Calculated properties

WTa2S5Te (P3m1); rVV10+SOC; electronic DOS in a window of about ±0.2 eV centered on the Fermi energy 0.702 states/eV per atom
rhombohedral PtW₄ (R3̄m); DFT-HSE06; electronic DOS in a window of about ±0.2 eV centered on the Fermi energy 0.703 states/eV per atom